{"formula": "Ga3P2As", "sg": "I-4m2", "case": "-1% equibiaxial strain in (001)", "xc": "PBEsol on HSE06 bands + SOC", "μh (300 K, directional average) [cm²/(V s)]": 503.1, "average hole drift mobility in the plane of strain at 300 K [cm²/(V s)]": 557.6, "out-of-plane hole mobility at 300 K (normal to the strain plane) [cm²/(V s)]": 394.0}